DFT results

ωB97M-V//ωB97X-D3(BJ) run on gaseous MoCpCl(CO), name: carbonylchloro(cyclopentadienyl)molybdenum (remark: not checked against measurements; a ground state's spin is unsure) finished: adiabatic ionization energy = 6.90 eV
r2SCAN on HSE06 geometries run on monoclinic zirconia in P2₁/c, Zr vacancy (V(Zr)), charge -3, spin 1/2, about C1 symmetry, nucleus: Zr with 7 O at 2.04 to 2.29 Å, 2.06 Å from the atom with the most spin (remark: this charge is never the stable one; the isotropic part is numerically unsure by about 3 MHz; the isotropic part lacks core polarization; in a test radical the isotropic part was over 25% off the all-electron value) finished: isotropic ⁹¹Zr hyperfine coupling a = 9.95 MHz
r2SCAN-D4/SMD//B3LYP-D4 with 12 explicit outer waters run on aqueous ligand substitution [MoO₂(OH)₂(H₂O)] + C₄H₆O₅ → [MoO₂(C₄H₄O₅)(H₂O)₂] + H₂O, ligand, in any protonation state: L-malate (remark: not checked against measurements, and ωB97M-V/SMD's mean absolute error on binding constants is 1.8 log units) finished: log10 of the equilibrium constant at 25 °C = 4.2
r2SCAN-D4//ωB97X-D3(BJ) run on gas-phase adduct of NbCl₅ with N₂H₄ preceding protonolysis to Nb(NH₂NH)Cl₄ and HCl, multiplicity: singlet (remark: not checked against measurements) finished: enthalpy at 298 K relative to the separated reactants = -116.4 kJ/mol
LAK on r2SCAN geometries run on amorphous In-Ga-Zn-O (In:Ga:Zn = 5:1:6), In atom (bonded to 5 O; 2.49 Å from the defect) at interstitial H (charge -1; as H on metal; nearest metals In at 1.9 Å, Zn at 1.9 Å, Zn at 2.4 Å, In at 2.5 Å and Ga at 3.2 Å) (remark: such values missed their lab check, which had only other elements; a learned potential made the glass; usually not the lowest form at this charge) finished: quadrupole coupling C_Q of ¹¹⁵In = 119 MHz
rev-vdW-DF2//r2SCAN+rVV10 run on bare TiC(100) slab, reaction MoO2Cl2 → MoOCl2* + O*, supercell area of 1.21 nm² (remark: r2SCAN+rVV10 missed its lab check on barriers; a higher saddle may lie on the way) finished: activation barrier (from the adsorbed state) = 1.70 eV, transition-state energy (relative to the separated reactants) = -1.57 eV
PBEsol + transition-state theory with r2SCAN vibrations run on ruthenium monovacancy on the mixed aluminum–ruthenium termination of Os₂Al₃-type Ru₂Al₃(110), without surface reconstruction (remark: the same calculation in r2SCAN missed its lab check on pure metals' adatoms; this ideal face wouldn't be stable in equilibrium; uses lower magnetic states in which it wasn't relaxed) finished: log10 of the defect's own diffusion coefficient in cm²/s at 300 °C (along [-110]) = -17.9, log10 of the surface mass-transport diffusivity δD in cm³/s at 100 °C (along [-110], stoichiometric crystal) = -40.6, log10 of the surface mass-transport diffusivity δD in cm³/s at 300 °C (along [-110], stoichiometric crystal) = -30.0, log10 of the surface mass-transport diffusivity δD in cm³/s at 400 °C (along [-110], stoichiometric crystal) = -27.1
r2SCAN+rVV10 run on short-circuited Ru(0001)/Hf₀.₅Zr₀.₅O₂(111)/Ru(0001) capacitor with a polar Pca2_1 film, 6 cation planes thick, ordered alloy, hcp Ru strained to fit the film, abrupt single-domain model, polarization counted from cubic fluorite, with 1/2 H added for each outermost cation at its top interface, polarized toward the top interface, at the interface that the polarization points toward (remark: not checked against measurements) finished: areal density of contacts from the film's Zr to the electrode's Ru = 15.5 per nm², shortest length of contacts from the film's Zr to the electrode's Ru = 2.99 Å, mean length of contacts from the film's Zr to the electrode's Ru = 3.41 Å, areal density of contacts from the film's Hf to the electrode's Ru = 13.3 per nm², shortest length of contacts from the film's Hf to the electrode's Ru = 3.04 Å, mean length of contacts from the film's Hf to the electrode's Ru = 3.41 Å